Calculations on a Na interstitial defect in zinc-blende indium monophosphide (F-43m) with DD-RSH-CAM (remark: a lower state may be missing; this method missed its lab check) yield a maximum stable charge state, q$_{max}$ of 1 e and a lowest thermodynamically stable charge state of 0.00 e.

With r2SCAN-D4//ωB97X-D3(BJ), we obtain for the gas-phase ion-pair formation e⁻ + PMe2(NCO) → PMe2⁺ + NCO⁻ + e⁻ (remark: not checked against measurements) a thermochemical threshold at 0 K of 8.39 eV.

With harmonic transition-state theory on r2SCAN+rVV10//rev-vdW-DF2, we obtain for the dissociation of adsorbed cyclo[CH(SiI$_{2}$)CHCHCHCH] into adsorbed Cp and SiI$_{2}$ on the Si-terminated C49-TiSi$_{2}$(021) surface (lattice parameters a < c < b) (remark: the same calculation in rev-vdW-DF2 missed its lab check on barriers; an adsorbate has partly split) a common logarithm of the rate constant of the back reaction in s⁻¹ per site, at 300 °C and unit coverages of -0.2.

With rev-vdW-DF2, we obtain for pseudomorphic Cu/Al(110) (remark: the same calculation in r2SCAN+rVV10 missed its lab check on wetting; two layers have merged into one denser, buckled layer) a layer-resolved formation energy per atom, ML 3, relative to unstrained bulk metal of -0.13 eV.

Calculations on the gas-phase dissociative ionization e⁻ + CoI(CO)2 → Co(CO)2⁺ + I + 2 e⁻ with B2GP-PLYP-D3(BJ)//ωB97X-D3(BJ) (remark: not checked against measurements) yield a thermochemical threshold at 0 K of 9.64 eV.

With harmonic transition-state theory on optB88-vdW//rev-vdW-DF2, we obtain for BH$_{2}$OH(ads) → BH$_{2}$(ads) + OH(ads) on Mo(111) (remark: the same calculation in rev-vdW-DF2 missed its lab check on barriers) a log₁₀ of the forward rate constant k$_{f}$ (s⁻¹) at 200 °C of 9.9, a log₁₀ of the forward rate constant k$_{f}$ (s⁻¹) at 300 °C of 10.5, a log₁₀ of the forward rate constant k$_{f}$ (s⁻¹) at 400 °C of 10.9, a common logarithm of the rate constant of the back reaction in s⁻¹ per site, at 300 °C and unit coverages of 5.8 and a reactive sticking coefficient at 300 °C (log10) of 0.0.

Calculations on O solute at the Σ7(321)[-111] STGB of fcc Cu (areal solute density 1/0.96 nm⁻²) with DFT-r2SCAN (remark: this method missed its lab check) yield an E$_{seg}$,min (from a bulk Cu interstitial site, negative if bound) of -0.91 eV.

Calculations on an In atom (bonded to 6 O at 2.08 to 2.63 Å) in low-density a-InGaZnO$_{4}$ model with ρ = 5.24 g·cm⁻³ (melt-quench model no. 1, without defects) with DFT-r2SCAN (remark: such values missed their lab check, which had only other elements; a learned potential made the glass; the sign means little, as η is near 1) yield a ¹¹⁵In quadrupole coupling C_Q (eQV_zz/h) of 207 MHz and an EFG asymmetry parameter η of 0.96.

Calculations on the aqueous cleavage of the Ge-S bond of GeH2(OH)-SGeH3 (a cluster model of GeS2) by H3PO4 (3 further explicit waters, etchant at 1 mol/L, direct path with no adduct) with ωB97M-V/SMD//B3LYP-D4 (remark: this method missed its lab check; the change with temperature is unreliable) yield a largest free energy barrier at 80 °C measured from the reactants or any preceding minimum of 97.5 kJ/mol, a log10 of the reaction rate per bond in 1/s from the Eyring equation at 80 °C with 1 M etchant of -1.6, a largest free energy barrier at 160 °C measured from the reactants or any preceding minimum of 113.9 kJ/mol and a log10 of the reaction rate per bond in 1/s from the Eyring equation at 160 °C with 1 M etchant of -0.8.

Calculations on gaseous IrCl2Br (name: bromodichloroiridium) with ωB97M-V//ωB97X-D3(BJ) (remark: not checked against measurements) yield an ionisation energy (vertical) of 9.68 eV and a vertical electron affinity (VEA) of 3.30 eV.

Calculations on the gas-phase reaction Ge(OtBu)4 + H2S → Ge(OtBu)3(SH) + tBuOH with ωB97M-V//PBE0-D3(BJ) (remark: not checked against measurements; the barrier from the reactants' complex may be much higher) yield a one-step barrier height in enthalpy at 298 K with respect to the free reactants of 105.1 kJ/mol, an activation Gibbs energy ΔG‡ at 298 K and 1 bar for a single step, with separated reactants as the zero of energy of 153 kJ/mol, an activation Gibbs energy ΔG‡ at 500 K and 1 bar for a single step, with separated reactants as the zero of energy of 184 kJ/mol and an activation Gibbs energy ΔG‡ at 700 K and 1 bar for a single step, with separated reactants as the zero of energy of 215 kJ/mol.

With transition-state theory on r2SCAN+rVV10, we obtain for dichlorobis(cyclopentadienyl)hafnium adsorbed on dimerized Si(100)-(2×1) surface saturated with one H atom per dimer atom (1.18 nm² periodic slab model) (remark: not checked against measurements) a base-10 logarithm of the rate constant for desorption of the intact molecule in s⁻¹ at 150 °C of 12.2.

Calculations on gaseous IrBr(CO)3 (name: bromotricarbonyliridium) with ωB97M-V without VV10//ωB97X-D3(BJ) yield a dipole moment μ of 2.59 D.

Calculations on vacancy-compensated Mg-doped Pca2₁ ZrO$_{2}$, Mg on 3.12% of cation sites and vacancies on 1.56% of O sites ((111)-oriented film at +1% epitaxial strain, biaxial, one Zr$_{31}$MgO$_{63}$ special quasirandom structure, uniform switching through the Pbcm phase, oxygen ions passing through the cation planes) with DFT (LDA) (remark: the same calculation in r2SCAN+rVV10 missed its lab check; real films switch at far lower fields) yield an intrinsic coercive field from the maximum slope of the switching path, forward of 16.2 MV/cm and a homogeneous-switching coercive field from the path's steepest slope, backward of 14.9 MV/cm.

With HSE06 ΔSCF on r2SCAN+rVV10 geometries, we obtain for a surface Mg atom (bonded to 5 O, and to Cl of the adsorbate; level with the adsorbate-free surface's top heavy atom; one of 2 alike) beside intact adsorbed AlCl3 on bare MgO(100) (coverage 0.71 per nm²) (remark: its lab check passed, but had no case like this; its calibration, in a metal, may not carry over) a Mg 2p3/2 core-level binding energy (CLBE, from the surface's pre-adsorption vacuum level, aligned to one measured peak) of 53.96 eV.

With RPBE, we obtain for one adsorbed Pt atom on an Ni(110) substrate an adatom–Ni bond length (shortest) at the lowest-barrier diffusion transition state of 2.39 angstrom, a height h at the TS of the most favorable hop, above the top atom of the clean surface of 1.27 angstrom, a Bader charge at the saddle point of the lowest-barrier hop of -0.49 e and an abs(μ$_{spin}$) on the adatom (Hirshfeld, easiest-hop saddle) of 0.43 μ_B.

Calculations on the reaction CH2CHC* → CH2* + CHC* on Co/Si-terminated CoSi(100) precovered with 15.4 Si per nm² (1.17 nm² cell) with harmonic transition-state theory on optB88-vdW//rev-vdW-DF2 (remark: the same calculation in rev-vdW-DF2 missed its lab check on clean surfaces' barriers; the barrier may be too high, as the path starts above the reactants' lowest state) yield a log₁₀ of the forward rate constant k$_{f}$ (s⁻¹) at 200 °C of -14.4, a log₁₀ of the forward rate constant k$_{f}$ (s⁻¹) at 300 °C of -9.7 and a log₁₀ of the forward rate constant k$_{f}$ (s⁻¹) at 400 °C of -6.4.

With r2SCAN on HSE06 geometries, we obtain for As on N's site in beta-Si3N4 (P63/m) (charge +1, spin 1/2, on the N site with 3 Si at a mean 1.73 Å, about C3h symmetry, nucleus: As with 3 Si at 2.18 Å, part of the defect and with the most spin) (remark: this charge is never the stable one) a ⁷⁵As nuclear quadrupole coupling constant of 173 MHz and a spin density integrated over the atom's Voronoi cell of 0.599 electrons.

With PBEsol on HSE06 geometries, we obtain for a W interstitial defect in monoclinic hafnium(IV) oxide (P2$_{1}$/c) (charge +3, spin 1/2, about C1 symmetry, nucleus: Hf with 7 O at 2.04 to 2.25 Å, 3.86 Å from the atom with the most spin) (remark: hardly checked against measurements for such a metal; the isotropic part lacks core polarization) an isotropic component of the ¹⁷⁷Hf hyperfine tensor of 10.6 MHz and a ¹⁷⁷Hf anisotropic hyperfine parameter b (A∥ = a + 2b) of 0.84 MHz.

Calculations on a C atom (in C2H7OSi; bonded to 3 H and Si; one of 2 alike) of the adsorbed product of the step O-SiMe2(NMe2)* + H2O → O-SiMe2(OH)* + HNMe2 (earlier: SiMe2(NMe2)2 binds at O-H and loses NMe2 as HNMe2) on a-SiO$_{2}$ with OH coverage of 4.1 nm⁻² (surface concentration Γ = 0.69 nm⁻²) with HSE06 ΔSCF on r2SCAN+rVV10 geometries (remark: its lab check passed, but had no case like this; one small patch, and a learned potential made the glass; the surface is metastable, as it has a lower form; the product may have lower forms) yield a C 1s core-level binding energy (CLBE, from the surface's pre-adsorption vacuum level, aligned to one measured peak) of 289.98 eV.

With LAK on r2SCAN geometries, we obtain for a Ga atom (bonded to 5 O; 3.42 Å from the defect) at an O vacancy holding two H (charge +2; as one H on metal and a hydroxyl; the missing O was bonded to 1 In and 2 Ga; nearest metals In at 2.0 Å, Ga at 2.2 Å, Ga at 2.2 Å, Ga at 3.2 Å and In at 3.3 Å) in amorphous In-Ga mixed oxide with a molar In-to-Ga ratio of 1:1 (remark: such values missed their lab check; a learned potential made the glass; the structure isn't a minimum in HSE06) a ⁷¹Ga NMR quadrupolar coupling parameter C_Q of -15.1 MHz.

Calculations on the reaction Pt(MeCp)(CH3)* → Pt(CH3)* + (MeCp)* on Pt(111) with optB88-vdW//rev-vdW-DF2 (remark: this method puts whole depositions too far uphill) yield a reaction energy with each species adsorbed separately of -0.07 eV.

Calculations on H2 adsorbed on a full inhibitor layer of ethanol (bound by EtOH + OH* → C2H5O* + H2O; 5.6 per nm²) on Cu$_{2}$O(100) with 5.6×10¹⁴ cm⁻² bridging OH (copper native oxide model) (surface cell area 1.43 nm², p = 10 Pa) with transition-state theory on rev-vdW-DF2//r2SCAN+rVV10 (remark: r2SCAN+rVV10 missed its lab check on layers' densities and losses) yield a log10 of the equilibrium fractional coverage by the intact molecule at 250 °C, ignoring reactions of -6.8.

Calculations on GaAs (F-43m) (in tension along [111], other stresses relaxed) with DFT-r2SCAN yield a transverse strain perpendicular to the loading direction and to [1-10] at 1% tensile strain of -0.2 %, a transverse strain perpendicular to the loading direction and to [1-10] at 2.5% tensile strain of -0.4 %, a transverse strain perpendicular to the loading direction and to [1-10] at 5% tensile strain of -0.7 %, a transverse strain perpendicular to the loading direction and to [1-10] at 7.5% tensile strain of -1.0 %, a transverse strain perpendicular to the loading direction and to [1-10] at 10% tensile strain of -1.2 % and a transverse strain perpendicular to the loading direction and to [1-10] at 12.5% tensile strain of -1.3 %.